KNiPO4 (potassium nickel phosphate) (space group Pna21, no. 33)
functional: r2SCAN+U
remark: without LO-TO splitting
top zone-centre optical mode: 1135 1/cm

pyroxene CaCoGe2O6
functional: r2SCAN+U
remark: without LO-TO splitting
top zone-centre optical mode: 835 1/cm

Al2Ca2FeHO13Si3 (space group P21/m, no. 11)
functional: r2SCAN+U
remark: without LO-TO splitting
top zone-centre optical mode: 3544 1/cm

LiO5SiTa (space group C2/c, no. 15)
functional: r²SCAN
remark: has imaginary modes; without LO-TO splitting
top zone-centre optical mode: 1058 1/cm

BaF5Pd (space group C2/c, no. 15)
functional: r²SCAN
remark: without LO-TO splitting
top zone-centre optical mode: 576 1/cm

Hf2MoO6 (space group P-1)
functional: r2SCAN+U
remark: without LO-TO splitting
top zone-centre optical mode: 783 1/cm

C10H18MnN2O8 (space group P21/c)
functional: r2SCAN+rVV10
remark: without LO-TO splitting
top zone-centre optical mode: 3310 1/cm

N4O3Si3Y2 melilite
functional: r²SCAN
remark: without LO-TO splitting
top zone-centre optical mode: 1076 1/cm

NaIO3 (space group Pnma)
functional: r²SCAN
remark: without LO-TO splitting
top zone-centre optical mode: 798 1/cm

HfCoGa (space group P-62m)
functional: r²SCAN
remark: without LO-TO splitting
top zone-centre optical mode: 247 1/cm

C8H6O2N2S4 (space group P-1)
functional: r2SCAN+rVV10
remark: without LO-TO splitting
top zone-centre optical mode: 3146 1/cm

KRuF6 (potassium hexafluororuthenate(V)) (space group R-3m, no. 166)
functional: r²SCAN
remark: has imaginary modes; without LO-TO splitting
top zone-centre optical mode: 656 1/cm

B2CuO6Sr2 (space group C2/m, no. 12)
functional: r²SCAN
remark: without LO-TO splitting
top zone-centre optical mode: 1329 1/cm

C4H14Al2N2O10P2 (space group P21/c, no. 14)
functional: r2SCAN+rVV10
remark: without LO-TO splitting
top zone-centre optical mode: 3800 1/cm

F10Pb3Zr (space group Cmcm, no. 63)
functional: r²SCAN
remark: has imaginary modes; without LO-TO splitting
top zone-centre optical mode: 548 1/cm

LaNbO6Te (space group P-1, no. 2)
functional: r²SCAN
remark: without LO-TO splitting
top zone-centre optical mode: 896 1/cm